Task: estimate the r2SCAN+rVV10 result for Ag_1 on Ir(111).
Answer: distance to the nearest Ir atom (at its lowest site) 2.72 Å, height above the clean surface's outermost atom (at its lowest site) 2.21 Å, Bader charge (at its lowest site) 0.25 e, magnitude of its Hirshfeld spin moment (at its lowest site) 0.00 μB and energy in the hcp hollow less that in the fcc hollow 0.039 eV